Calculated properties

formula, symmetry, system, functional, volume [Å³ per atom]
AlVO4, F-43m, no spin, r2SCAN+U, 20.9